Calculated properties

With DFT (PBE), we obtain for MoW2O9 (P-3m1) (remark: doubtful: it includes the strain energy of another functional's geometry) a formation energy of -2.0 eV/atom.